Simulation summary

non-crystalline In–Ga–Zn oxide with [In]:[Ga]:[Zn] = 3:2:1, In atom (neighbours O at 2.08, 2.11, 2.13, 2.31 and 2.41 Å; H at 1.94 Å; nearest metal In at 3.12 Å; 1.94 Å from the defect) at an O vacancy holding two H (charge +2; as one H on metal and a hydroxyl; the missing O was bonded to 3 In and 1 Ga; nearest metals In at 2.1 Å, In at 2.2 Å, Ga at 2.4 Å, In at 2.4 Å and Ga at 3.7 Å) by HSE06 ΔSCF on r²SCAN geometries (remark: not checked against measurements; a learned potential made the glass; without the cell's charged background, about 0.2 eV higher per unit of positive charge) -> In 3d core-level shift (CLS) from the mean In binding energy in the pristine film 0.15 eV
monoclinic HfO2, nitrogen–copper complex (N_O–Cu_i), charge -1, spin 1/2, on the O site with 4 Hf at a mean 2.20 Å, about C1 symmetry, nucleus: O with 4 Hf at 2.06 to 2.34 Å and 1 Cu at 2.24 Å, 2.24 Å from the atom with the most spin by r²SCAN on HSE06 geometries (remark: this charge is never the stable one; in a test radical the isotropic part was over 25% off the all-electron value) -> ¹⁷O hyperfine coupling (A_xx + A_yy + A_zz)/3 -49.9 MHz, anisotropic ¹⁷O hyperfine coupling constant b (A∥ = a + 2b) -9.64 MHz
Ru(CH3C(O)CHC(CH2)O) adsorbed on Al/Ru-terminated RuAl(110) by RPBE//rev-vdW-DF2 (remark: the same calculation in rev-vdW-DF2 missed its lab check) -> ΔE_f [Ru(s), CH4(g), H2O(g), H2(g) reference] 7.49 eV
SiH2(CH3)2(g) + SiH4(g) → 2 SiH3CH3(g) by transition-state theory with Eckart tunneling on r²SCAN-D4//ωB97X-D3(BJ) (remark: not checked against measurements) -> decadic logarithm of the reaction rate constant in cm³ per molecule per second at 100 °C in the high-pressure limit -52.7, decadic logarithm of the reaction rate constant in cm³ per molecule per second at 200 °C in the high-pressure limit -44.4, decadic logarithm of the reaction rate constant in cm³ per molecule per second at 300 °C in the high-pressure limit -38.9, decadic logarithm of the reaction rate constant in cm³ per molecule per second at 400 °C in the high-pressure limit -35.1